Calculated properties

ordered WS1.5Se0.5 (R3m, no. 160), R3m order with 5% unlike pairs; LDA (remark: doubtful: it includes the strain energy of another functional's geometry); total energy with respect to the R3m configuration with 20% unlike-atom pairs: 0.160 meV atom⁻¹
Ge4S2SeTe (R3m), R3m order with 40% unlike pairs; r2SCAN; total energy with respect to the R3m configuration with 20% unlike-atom pairs: -0.899 meV atom⁻¹
ordered Sc0.2In0.4Al0.4N (R3m, no. 160), R3m order with 40% unlike pairs; PBEsol; total energy with respect to the R3m configuration with 20% unlike-atom pairs: -8.579 meV atom⁻¹
Al5 As2 N2 P1 (R3m, no. 160), R3m order with 10% unlike pairs; SCAN+rVV10 (remark: doubtful: it includes the strain energy of another functional's geometry); total energy with respect to the R3m configuration with 20% unlike-atom pairs: -0.390 meV atom⁻¹
ordered Mg0.5Hg0.25Zn0.25S (R3m, no. 160), R3m order with 40% unlike pairs; PBEsol; total energy with respect to the R3m configuration with 20% unlike-atom pairs: 1.858 meV atom⁻¹
C5 Hf2 Nb2 W1 (R3m, no. 160), R3m order with 30% unlike pairs; PET-OMAD-S (machine-learned potential); total energy with respect to the R3m configuration with 20% unlike-atom pairs: -13.02 meV atom⁻¹
GaAl2B2Sb5 (R3m), R3m order with 10% unlike pairs; r2SCAN; total energy with respect to the R3m configuration with 20% unlike-atom pairs: 1.999 meV atom⁻¹
ordered PbS0.25Se0.5Te0.25 (R-3m, no. 166), R3m order with 40% unlike pairs; GAM (remark: doubtful: it includes the strain energy of another functional's geometry); total energy with respect to the R3m configuration with 20% unlike-atom pairs: -0.297 meV atom⁻¹
MgCd2Sn2Se5 (R-3m), R-3m order with 40% unlike pairs; PBEsol; total energy with respect to the R3m configuration with 20% unlike-atom pairs: 0.897 meV atom⁻¹